Calculated properties

At the r²SCAN level, trigonal Sr3NiNb2O9 (strontium nickel niobate) (P-3m1) shows an electron effective mass of 0.99 m_e.
According to GGA-PBEsol, rhombohedral F2La2OSe (R-3m) (pressurized to 16 GPa) has an electron effective mass of 1.30 m_e.